{"compound": "the reaction CCHCH(O)CHCHC* + O* → CCHCHC(O)CHC* + OH* on Ru(10-15)", "method": "harmonic transition-state theory on r2SCAN+rVV10//rev-vdW-DF2", "remark": "the same calculation in rev-vdW-DF2 missed its lab check on barriers; a much lower path may exist", "log10 of the forward rate constant in site⁻¹ s⁻¹ at 200 °C and unit coverages": -9.7, "log10 of the forward rate constant in site⁻¹ s⁻¹ at 300 °C and unit coverages": -5.6, "log10 of the forward rate constant in site⁻¹ s⁻¹ at 400 °C and unit coverages": -2.7, "log10 of the reverse rate constant in s⁻¹ at 300 °C, per site at unit coverages": -9.7}